Fe2S2O9 in Fdd2 by PBE+U => largest spin moment on one atom 3.540 μB